gas-phase reaction Sn(SMe)4 → Sn(SMe)3 + SMe by PBE0-D3(BJ) -> d(Sn-S) to the leaving ligand in the reactant 2.393 Å, total Wiberg-Mayer bond order to the leaving ligand 0.88, relaxed force constant (1/compliance constant) of the scissile bond 190 N/m, QTAIM charge of the leaving ligand in the reactant -0.40 e, electronic bond dissociation energy without fragment relaxation 286 kJ mol⁻¹
Ni(CH3NC(CH3)NCH2)(Me-amd) adsorbed on Al/Ni-terminated NiAl(110), Me-amd: N,N'-dimethylacetamidinate by rev-vdW-DF2 (remark: this method missed its lab check) -> E_f (vs. Ni(s), CH4(g), NH3(g), H2(g)) 7.73 eV
the reaction CH2OH* → HCHO* + H* on Mo/N-terminated β-Mo2N(001) by rev-vdW-DF2 (remark: not checked against measurements; the program warned about an electronic state) -> reaction energy at infinite separation of the adsorbed species -0.94 eV
one N atom replacing one O atom in amorphous In-Ga-Zn oxide (In:Ga:Zn atomic ratio 1:3:2), original O coordination: 1 Ga at 1.85 Å, 2 In at 2.06 and 2.12 Å, 1 Zn at 2.47 Å, electron chemical potential at the CBM, referred to half a molecule each of N2 and O2 by HISS (remark: a learned potential made the glass; not checked against measurements, and a related check on crystals missed; a single hole may be bound too weakly; one site in one model) -> energy of formation for charge state 0 4.72 eV
ZrSi [Cmcm], Zr vacancy by r2SCAN + transition-state theory with r2SCAN vibrations (remark: this method missed its lab check on diffusion in compounds; a lower path may exist) -> log10 D_d ∥ b (defect diffusivity in cm²/s, T = 300 °C) -41.1
the reaction N(CH3)2* → CH3NCH2* + H* on Si-terminated HfSi(210) (axes b < c < a) by optB88-vdW//rev-vdW-DF2 (remark: the same calculation in rev-vdW-DF2 missed its lab check) -> transition-state energy relative to the adsorbed reactant 0.95 eV
first intermediate in the aqueous cleavage of the B-N bond of B(OH)2-NHSiH3 (a cluster model of SiBN) by acid hydrolysis with H3O⁺, 3 further explicit waters, etchant at 1 mol/L, associative path; at this point: adduct by B3LYP-D4/C-PCM -> B(central)–N(leaving) bond length 1.625 Å
Ag [Fm-3m, No. 225], freestanding 0.47 nm thick membrane with (111) surface orientation, made, conduction along [1-21] at 300 K, 2 atomic planes thick by PBEsol + non-self-consistent spin-orbit coupling on rescaled r2SCAN geometries (remark: not checked against measurements) -> conductance per unit width in the ballistic limit (Fermi energy shifted by -0.2 eV) 5.43 G₀/nm, conductance per unit width in the ballistic limit (Fermi energy shifted by -0.1 eV) 5.64 G₀/nm, conductance per unit width in the ballistic limit (Fermi energy shifted by +0.1 eV) 5.80 G₀/nm, conductance per unit width in the ballistic limit (Fermi energy shifted by +0.2 eV) 5.68 G₀/nm
Al [Fm-3m, No. 225], Ge solute substituting for Al at the edge dislocation with Burgers vector 1/2⟨110⟩, slip vector 1/2⟨110⟩ on (111), line sense along ⟨112⟩, one defect per 9.8 Å of dislocation length by PBEsol (remark: the same calculation in r2SCAN missed its lab check) -> defect–dislocation binding energy, positive for attraction 0.13 eV
OH adsorbed on bare NiSi(010), in the setting Pnma, whose b is the shortest axis, coverage 0.89 per nm², intact by rev-vdW-DF2 (remark: not checked against measurements; may include a relaxation of the slab itself; the thin slab distorts; the surface is metastable, as it has a lower form) -> energy of adsorption, negative when adsorption is favorable -4.39 eV
amorphous SiO2 with 4.1×10¹⁴ OH/cm², reaction O-[C6H12BO2]* + MoO2Cl2 → O-MoOCl2(O[C6H12BO2])* at a full inhibitor layer of pinacolborane (bound by HBpin + H* → BC6H12O2* + H2; 2.8 per nm²), 1.45 nm² of surface per supercell by optB88-vdW//r2SCAN+rVV10 (remark: not checked against measurements; one patch of a glass that a learned potential made; the reference layer relaxed to a lower form; the slab has a lower form) -> reaction energy to the adsorbed products, relative to the separated reactants -0.30 eV
interstitial O near the a-SiO2/a-InGaZnO4 interface, 3.2 Å into the amorphous InGaZnO4 from interface 2, bonded to 2 In + 1 O at charge +1, bonded to 3 In + 1 Zn at charge -2 by TASK (remark: one site in one model; a metastable level in HSE06; the glass itself may hold the carrier; the same calculation in HSE06 missed its lab check) -> defect level (-1/-2) above E_V of a-InGaZnO4 0.64 eV
otherwise H-covered 4H-SiC(000-1) with bilayer steps, reaction NH2* → NH* + H* (decomposition of an adsorbed fragment; the group's H moves to a surface Si atom that is two bonds from its site) at two neighbouring atoms of a step's edge (Si-NH2 and bare Si), 2.62 nm² cell by transition-state theory on r2SCAN+rVV10 (remark: this method missed its lab check on barriers) -> log k (base 10, s⁻¹), 1100 °C 6.8, log k (base 10, s⁻¹), 1350 °C 7.8, log k (base 10, s⁻¹), 1600 °C 8.5
α-SnO [P4/nmm], interstitial B, in the growth that favours it most, with chemical potentials relative to the elements of -2.13 eV for B by r2SCAN+rVV10 with HSE06 band edges (remark: an unsure finite-size correction; a lower state may be missing; the defect may not keep this charge in a larger cell; not checked against measurements) -> E_f(q = +3, E_F = E_VBM) 4.12 eV
gaseous W(CO)2(N2), name: dicarbonyl(dinitrogen)tungsten by binary-encounter-Bethe (BEB) theory on Hartree-Fock orbitals with an ωB97M-V threshold (remark: not checked against measurements; Hartree-Fock's electronic state may differ from DFT's) -> Maxwellian-averaged ionization rate coefficient at an electron temperature of 2 eV 1.3e-15 m³/s, Maxwellian-averaged ionization rate coefficient at an electron temperature of 3 eV 6.5e-15 m³/s, Maxwellian-averaged ionization rate coefficient at an electron temperature of 5 eV 2.9e-14 m³/s, Maxwellian-averaged ionization rate coefficient at an electron temperature of 10 eV 1.2e-13 m³/s
single gas-phase pair of neutral Co and La atoms, pair energy minus the sum of the isolated-atom energies, lowest state found by scalar-relativistic MP2 (remark: not checked against measurements) -> interaction energy at a separation of 1 Å 133.3 eV, interaction energy at a separation of 1.1 Å 77.05 eV, interaction energy at a separation of 1.2 Å 43.77 eV